DFT results

Calculations on an O atom (bonded to 4 In at 2.12 to 2.30 Å) in amorphous InGaZnO4 (quenched sample no. 8, free of defects) with HSE06 on r2SCAN geometries (remark: such values missed their lab check; a learned potential made the glass) yield a quadrupole coupling C_Q of ¹⁷O of -1.26 MHz.

With HSE06 ΔSCF on r2SCAN+rVV10 geometries, we obtain for an N atom (in C8H25N4Zr; bonded to H, 2 C and Zr; donating an H bond to O) of reacted Zr(NMe2)4 (turned into C8H25N4Zr (with H from the slab, on O)) on α-quartz SiO2(0001) with a geminal silanol density of 9.7 nm⁻² (0.70 nm⁻² coverage) (remark: not checked against measurements; other products may be lower) a core-level N 1s binding-energy shift (relative to N bonded to 2 C and Zr in gaseous Zr(NMe2)4) of 2.41 eV.

Calculations on CH3C(O)CHC(CH2)O on Si-precovered Ru(0001) (15.7 Si/nm²) (1.59 nm² surface supercell) with optB88-vdW//rev-vdW-DF2 (remark: the same calculation in rev-vdW-DF2 missed its lab check on clean surfaces; the search may have missed a lower arrangement of the layer; the clean surface's cell may differ in width) yield a change in adsorption energy from the clean surface (positive if weaker) of -0.42 eV.

Calculations on silver in an interstitial position (Ag_{i}) in ferroelectric orthorhombic HfO2 with r2SCAN meta-GGA (remark: the guest may have taken a host atom's site; this charge state isn't settled) yield a distance from the Ag atom to its nearest neighbour, O (charge -2) of 2.36 Å.